SiO2 (No. 148), gallium-on-silicon substitution, with 16.7% gallium; r2SCAN+D3(BJ); total spin moment ms of the cell: 1 μB; largest atomic spin magnetic moment: 0.383 μB
Gd3InO6 (R-3), Zn substituting for In (site 2 of 2), 1 in 4; r2SCAN meta-GGA; total spin moment ms of the cell: 83 μB; largest atomic spin magnetic moment: 6.906 μB
ordered CsNa0.5Li1.5As (No. 6), strontium-on-sodium substitution, 1 out of 4; DFT (PBEsol) (remark: doubtful); total spin moment ms of the cell: 0.500 μB; largest atomic spin magnetic moment: 0.033 μB
CsNaPH (No. 156), germanium-on-phosphorus substitution, with 11.1% germanium; PBEsol+D3; total spin moment ms of the cell: 1 μB; largest atomic spin magnetic moment: 0.136 μB
Rb3IrO4 (No. 139), chlorine-on-oxygen substitution, with 6.25% chlorine; r2SCAN meta-GGA; total spin moment ms of the cell: 7.079 μB; largest atomic spin magnetic moment: 0.796 μB
ordered Sr0.25Ca0.75HfO3 (No. 6), antimony-on-calcium substitution (site 2 of 3), 1 out of 6; r2SCAN meta-GGA; total spin moment ms of the cell: 1 μB; largest atomic spin magnetic moment: 0.182 μB
Fe3GaSn2 (No. 191), neutral antisite gallium on the tin sublattice, 36-atom supercell; DFT (PBEsol) (remark: doubtful); total spin moment ms of the cell: 0.002 μB; largest atomic spin magnetic moment: 1.972 μB
BaIn2Te4 (No. 66), bismuth-on-tellurium substitution (site 1 of 2), 1 out of 16; r2SCAN+D3(BJ)-ATM; total spin moment ms of the cell: 1 μB; largest atomic spin magnetic moment: 0.396 μB
K2FeC4O4 (Fddd), Co substituting for Fe, 1 in 4; DFT (PBEsol); total spin moment ms of the cell: 1 μB; largest atomic spin magnetic moment: 0.228 μB
KLiS (No. 194), bromine-on-sulfur substitution, 1 out of 8; r2SCAN meta-GGA (remark: doubtful); total spin moment ms of the cell: 0.110 μB; largest atomic spin magnetic moment: 0.004 μB
Li2Cu2TeO6 (No. 12), neutral antisite copper on the lithium sublattice, 33-atom supercell; r2SCAN meta-GGA; total spin moment ms of the cell: 0.000 μB; largest atomic spin magnetic moment: 0.651 μB
ordered CsSrAs0.5Sb0.5 (No. 99), neutral antisite cesium on the strontium sublattice, 24-atom supercell; r2SCAN meta-GGA; total spin moment ms of the cell: 1 μB; largest atomic spin magnetic moment: 0.241 μB
Zr2CoS4 (No. 8), phosphorus-on-sulfur substitution (site 4 of 4), with 5% phosphorus; HSE06 hybrid DFT; total spin moment ms of the cell: 6.032 μB; largest atomic spin magnetic moment: 1.881 μB
Ruddlesden-Popper Ba2ZrO4 (I4/mmm), V substituting for Zr, 1 in 5; DFT (PBEsol); total spin moment ms of the cell: 1 μB; largest atomic spin magnetic moment: 0.754 μB
ordered Sc0.4Ga0.2Al0.4N (No. 160), neutral aluminum vacancy (site 1 of 2), 40-atom supercell; HSEsol (remark: doubtful); total spin moment ms of the cell: 0.499 μB; largest atomic spin magnetic moment: 0.375 μB
Rb2NaTlF6 (No. 225), tin-on-thallium substitution, 1 out of 4; TM (remark: doubtful); total spin moment ms of the cell: 0.405 μB; largest atomic spin magnetic moment: 0.053 μB
LiLa2FeO6 (No. 148), ruthenium-on-lithium substitution, 1 out of 4; DFT (PBEsol) (remark: not the ground state; doubtful); total spin moment ms of the cell: 11 μB; largest atomic spin magnetic moment: 2.802 μB
YBiCl6 (No. 5), selenium-on-chlorine substitution (site 2 of 3), 1 out of 24; HLE17; total spin moment ms of the cell: 1.007 μB; largest atomic spin magnetic moment: 0.608 μB
LiHFeAsO5 (No. 2), lead-on-lithium substitution, 1 out of 4; r2SCAN meta-GGA (remark: not the ground state); total spin moment ms of the cell: 19 μB; largest atomic spin magnetic moment: 4.049 μB
B4PAsSb2 (R3m), neutral Sb vacancy (site 2 of 2), 32-atom cell; mBJ; total spin moment ms of the cell: 1 μB; largest atomic spin magnetic moment: 0.336 μB
NbCr2Se6, neutral Nb-on-Cr antisite in a sheet, 27-atom cell; HSE06 hybrid DFT (remark: doubtful); total spin moment ms of the cell: 13.56 μB
MgZn6S7 (No. 160), arsenic-on-sulfur substitution (site 7 of 7), 1 out of 21; DFT-LDA (remark: doubtful: the moment doesn't fit the electron count, so bands are partly filled on this k-mesh); total spin moment ms of the cell: 0.878 μB; largest atomic spin magnetic moment: 0.489 μB
hexagonal GeSb4Te7, tungsten-on-antimony substitution (site 2 of 2), 1 out of 16; DFT-LDA; total spin moment ms of the cell: 3 μB; largest atomic spin magnetic moment: 1.729 μB
Cs4TeHI (No. 107), neutral cesium vacancy (next to 2 H), 35-atom supercell; DFT-LDA (remark: doubtful); total spin moment ms of the cell: 0.000 μB; largest atomic spin magnetic moment: 0.000 μB